First-principles data

Calculations on Ag2Ga2TeS3(110) in C2 with r2SCAN+rVV10 yield a surface energy σ of 0.52 J/m2.
With r2SCAN+rVV10, we obtain for the (011) surface of Sm4AlSe2 in Cmcm a surface energy σ of 0.98 J/m2.
Calculations on GeI2Cl2(112) in C2/c with r2SCAN+rVV10 yield a surface energy σ of 0.10 J/m2.
With r2SCAN+rVV10, we obtain for Rb2InGe4As7(100) in Cm a surface energy σ of 0.33 J/m2.
Calculations on the (10-11) facet of titanium cobalt germanide TiCo6Ge6 in P6/mmm with r2SCAN meta-GGA yield a surface energy σ of 1.54 J/m2.
With r2SCAN meta-GGA, we obtain for TiGeO4(100) in Cmmm a surface energy σ of 0.81 J/m2.
With r2SCAN meta-GGA, we obtain for the (10-12) facet of Fe-Ir compound Fe3Ir in P-6m2 a surface energy σ of 2.06 J/m2.
With r2SCAN meta-GGA, we obtain for the (0001) facet of lithium sulfide Li2S in P6_3/mmc (remark: perhaps lowered by a distortion) a surface energy σ of 0.29 J/m2.
Calculations on cubic CsSnCl3(211) in Pm-3m with r2SCAN+rVV10 yield a surface energy σ of 0.16 J/m2.
With r2SCAN meta-GGA, we obtain for the (113) surface of CaNiIn5 in P4/mmm (no spin) a surface energy σ of 0.68 J/m2.
Calculations on the (131) facet of ruthenium aluminum silicide Ru3Al2Si in Cmmm with r2SCAN meta-GGA yield a surface energy σ of 2.37 J/m2.
Calculations on the (011) surface of PbGa2O4 in Ama2 with r2SCAN meta-GGA (remark: may be polar) yield a surface energy σ of 1.11 J/m2.
With r2SCAN+rVV10, we obtain for the (11-22) surface of AlB2-type BaGa2 in P6/mmm a surface energy σ of 0.89 J/m2.
Calculations on the (210) facet of titanium niobium silicide Ti2NbSi in P4_2/n with DFT (PBEsol) yield a surface energy σ of 2.29 J/m2.
With r2SCAN meta-GGA, we obtain for Si2C6H18S(100) in C2/c a surface energy σ of 0.02 J/m2.
Calculations on the (112) surface of Sc3Ni3Ga in Cmcm (no spin) with r2SCAN meta-GGA yield a surface energy σ of 1.61 J/m2.